DFT results

Within DFT (r2SCAN), KAu3In4 [P4/mmm] is found to have a volume of 25 Å³ per atom.